Simulation summary

Q: What does r2SCAN, harmonic give for BaNb2O4 [Pbcm]?
A: The lowest optical phonon at Γ (negative if imaginary) by r2SCAN is 33 cm⁻¹, the highest phonon at Γ without the LO shift by r2SCAN is 682 cm⁻¹, the lowest phonon among the waves that double the cell (negative if imaginary) by r2SCAN is 20 cm⁻¹, the most imaginary phonon (negative, or 0 if there is none) by r2SCAN is 0 cm⁻¹, the top of the phonon spectrum by r2SCAN is 682 cm⁻¹ and the mean phonon frequency by r2SCAN is 352 cm⁻¹.

Task: estimate the r2SCANh result for Na$_3$O$_4$Pt [P2/c].
Answer: largest atomic moment 0.32 μB, magnetisation 0.00 T and lead of parallel spins over the best other order -2 meV per magnetic atom

Q: What does r2SCAN+rVV10 give for F$_3$Mg$_3$N [Pm$\bar{3}$m]?
A: The density is 3.24 g/cm³, the energy above competing phases is -16 meV/atom and the cohesive energy is 4.70 eV/atom.
Measurements on F3Mg3N (Pm-3m) find a density of 3.18 g/cm³ (cubic, X-ray density, powder X-ray diffraction).

Task: estimate the r²SCAN result for the (211) surface of In2Sn2O7 [Fd-3m].
Answer: surface energy 1.49 J/m2

Q: What does r²SCAN give for Cu$_2$GeMgO$_4$ [P2/c]?
A: The bulk modulus is 151 GPa.

Q: What does r²SCAN give for Zr2Ta4S [P4/nmm]?
A: The energy of formation is -0.45 eV/atom.

Q: What does r²SCAN give for B$_2$C$_2$Mg [Cmce]?
A: The density is 2.44 g/cm³, the energy above competing phases is -117 meV/atom and the cohesive energy is 6.09 eV/atom.

Q: What does r²SCAN give for a (101) slab of AlCo$_{14}$ [P4$_2$/mnm]?
A: The surface energy is 2.30 J/m2.

Q: What does r2SCAN+rVV10 give for AsIn$_3$P$_2$ [Cc]?
A: The bulk modulus is 67 GPa.

Task: estimate the r²SCAN result for O$_8$Ta$_2$Te [P2$_1$/c].
Answer: energy of formation -2.30 eV/atom

Q: What does r2SCAN+rVV10 give for Cu$_2$La$_2$Se$_3$SrTe$_3$Zn [Cm]?
A: The density is 5.67 g/cm³, the energy above competing phases is 129 meV/atom and the cohesive energy is 4.29 eV/atom.

Q: What does HSE06 give for Be$_2$GeN$_4$Si [Pc]?
A: The calculated band gap is 6.07 eV.